crystal; space group; system; theory; volume [Å³/atom]
GaInBN3; P3m1; -; SevenNet-l3i5 (machine-learned potential); 11
CuMnSb; I-4m2; -2% uniaxial strain along [110]; PBE; 19